Computed values

isolated H atom on unsupported graphene with a DV defect / HSE06-D3(BJ) on r2SCAN+rVV10 geometries (remark: barely checked against measurements; bonds of the sheet break open) / energy relative to ½ H2, at its deepest site -0.40 eV / energy relative to an adatom on the pristine sheet, at its deepest site -1.89 eV